Simulation summary

Sn5Si2C (P3m1), at 4 GPa
functional: r2SCAN
a: 4.080 Å
unit-cell parameter c: 13.70 Å
mass density: 5.566 g/cc
average nearest-neighbor distance: 2.374 Å
distance from carbon to the closest atom in its first coordination shell: 1.882 Å
distance from C to its farthest first-shell neighbor: 1.882 Å

NbTa2W2 (I4mm)
functional: r2SCAN+rVV10
volume per atom: 17.0 Å³ per atom

PdSrZn (P-6m2)
functional: PBEsol
θD^el: 216.7 K

AsBa2P3SrTl2 (Cm)
functional: SevenNet-0 (machine-learned potential)
volume per atom: 29.4 Å³ per atom

kesterite-type Cu2S4SnZn, +3.6% biaxial strain parallel to (001), zero out-of-plane strain
functional: PBEsol
strain energy: 24.66 meV per atom
average in-plane stress (tensile positive): 5.215 GPa

MgAuZn (Pm), on the lattice of MgRhZn
functional: AM05
density of states within about 0.2 eV of the Fermi energy: 0.233 states/eV per atom

AlNbO4 (Pnc2), uniaxially strained by +1.6% along [100]
functional: TM
strain energy: 2.357 meV per atom
longitudinal stress in uniaxial tension (+) or compression (−): 4.958 GPa

MgO6PbTi2 (Pmm2)
functional: PBEsol
remark: doubtful
me*: 0.92 mₑ

CaO6SrZr2 (Imm2)
functional: HSE06+BSE
binding energy of the lowest zero-momentum exciton: 0.528 eV
n_BSE(589 nm): 2.095

Au2SeSnTe3Zn (Cm)
functional: MACE-MPA-0 (machine-learned potential)
E_f: -0.21 eV atom⁻¹

Zr3B4 (Immm)
functional: WC
calculated Eg: 0.00 eV

Mo6TiW4Zr (C2/m), at the lattice parameters of ZrTiV4Mo6
functional: r2SCAN
remark: without LO-TO splitting
maximum zone-center phonon frequency (no LO-TO splitting): 318 cm-1

AlHf4Ni (I422)
functional: HSE06
remark: without LO-TO splitting
maximum zone-center phonon frequency (no LO-TO splitting): 341 cm-1

AlPSi (R3m)
functional: r2SCAN
a: 3.853 Å
unit-cell parameter c: 28.65 Å
mass density: 2.327 g/cc
average nearest-neighbor distance: 2.335 Å

Cu3Co4Ge2 (P-3m1)
functional: r2SCAN
net magnetic moment μ: 0.47 μB per atom

Ag2MnPbS4 (I-42m)
functional: r2SCAN
density of states within about 0.2 eV of the Fermi energy: 0.419 states/eV per atom
near-EF spin polarization: 69.61 %
max. atomic spin moment ms: 3.636 μ_B

CuHg2InSe4 (I-4), +1% biaxial strain in the (001) plane
functional: vdW-DF-C09
calculated Eg: 0.00 eV

Y2ZrZn (P4mm)
functional: r2SCAN
mass density: 5.436 g/cc
average nearest-neighbor distance: 3.050 Å
a: 3.466 Å
unit-cell parameter c: 8.505 Å
average distance from the Y site to its first coordination shell: 3.473 Å

SSeZn2 (P-4m2), superlattice period 1 + 1
functional: PET-OMat-S (machine-learned potential)
volume per atom: 21.9 Å³ per atom

AlAs2Ga5P4 (P3m1)
functional: WC
direction-averaged hole mass mh (harmonic mean): 0.187 mₑ

AlGa3P4 (Pmm2)
functional: r2SCAN
mass density: 3.675 g/cc
average nearest-neighbor distance: 2.362 Å
a: 3.861 Å
lattice parameter b: 7.725 Å
unit-cell parameter c: 5.455 Å
P-site bond length averaged over the 4 nearest neighbours: 2.364 Å

tetragonal scheelite BiVO4 (I41/a), -2% biaxial strain in the (001) plane
functional: HSE06
calculated direct band gap: 3.338 eV

Hf5Hg (P4/mmm)
functional: LDA
E_f: -0.08 eV atom⁻¹

AlSe3TeTlZn (P1), (001) biaxial strain, ε = -1%
functional: B3LYP
remark: without LO-TO splitting
maximum zone-center phonon frequency (no LO-TO splitting): 342 cm-1

CsLiTeBr6 (P312)
functional: PBEsol+D3
bulk modulus B: 14 GPa

Mg3Zn3S2Se4 (Cm)
functional: PBEsol
volume per atom: 23.0 Å³ per atom

OsSi4Sb4 (P1)
functional: r2SCAN
E_f: 0.05 eV atom⁻¹

Al3As2N (I-4m2), (001) biaxial strain, ε = +4.5%
functional: r2SCAN
a: 3.893 Å
unit-cell parameter c: 14.51 Å
mass density: 3.697 g/cc
average nearest-neighbor distance: 2.251 Å
distance from arsenic to the closest atom in its first coordination shell: 2.422 Å
distance from As to its farthest first-shell neighbor: 2.429 Å

InS6Sc3 (R3)
functional: DD-PBE0
calculated Eg: 2.30 eV

HfS4V (P-6m2), at the lattice parameters of WHfS4
functional: AM05+SOC
net magnetic moment μ: 0.13 μB per atom

rock-salt InSe (Fm-3m)
functional: r2SCAN
volume per atom: 25.3 Å³ per atom

Al3Co2Cu (Cmmm)
functional: PBEsol
volume per atom: 11.8 Å³ per atom